First-principles data

- tetragonal NaAgSc2Te3Se (P4/mmm): PBE (remark: doubtful: the cell and its end members may not have kept one structure) energy of mixing from NaAgSc2Te4 and NaAgSc2Se4 in the P4/mmm structure 14.49 meV/atom